compound; space group; theory; average Bader volume per Y atom [Å³]; average Bader volume per Fe atom [Å³]; average Bader volume per Al atom [Å³]
Y6FeAl2; P-62m; r²SCAN; 20.8; 37.0; 40.4